* monoclinic Ba7B4S13 [C2/c, no. 15]: r2SCAN shear modulus 20 GPa, Young's modulus of elasticity 50 GPa
* orthorhombic strontium platinum hydride (Sr2Pt10H) [Cmm2, no. 35]: RPBE (remark: +0.55 eV on another face) E_ads(O) from RPBE -0.08 eV
* hexagonal plutonium manganese germanide (PuMnGe) [P63/mmc, no. 194]: r2SCAN maximum on-site magnetic moment 4.96 μ_B, net magnetization 0.27 T, absolute value of the spin polarization at EF 65 %, energy of the lowest non-ferromagnetic order relative to the ferromagnetic state -386 meV per magnetic atom
* triclinic nickel tin fluoride (NiSnF4) [P-1, no. 2]: r2SCAN+U formation energy per atom -2.3 eV per atom
* cubic Pd2AgBi intermetallic [Fm-3m, no. 225]: r2SCAN+rVV10 calculated band gap 0.0 eV
* hexagonal Zr3Ru3Ge2B [P-62m, no. 189]: r2SCAN crystallographic density Dx 8.79 g/cc, energy relative to competing phases 13 meV per atom, cohesive energy of the solid 6.38 eV per atom, density of states at the Fermi energy 0.35 per eV per atom
* tetragonal cadmium zinc oxide (CdZn4O5) [I-4m2, no. 119]: r2SCAN crystallographic density Dx 5.97 g/cc, energy relative to competing phases 37 meV per atom, cohesive energy of the solid 3.61 eV per atom
* triclinic Bi8WSb3S16Br4 [P-1, no. 2]: r2SCAN+rVV10 calculated band gap 0.1 eV
* Ti2Ni2Ga [P42/mnm], (112) surface, no spin: r2SCAN surface energy 2.1 J m-2
* hexagonal Cd(SH)Br [P63mc, no. 186]: r2SCAN+rVV10 magnetic moment 0.0 μB/atom
* ZnTa2O6 [Pbcn]: HSE06 (remark: or more) effective mass m* of electrons along the axis of largest mass from the HSE06 hybrid functional 50 mₑ
* K2P3 [Fddd]: r2SCAN calculated band gap 1.3 eV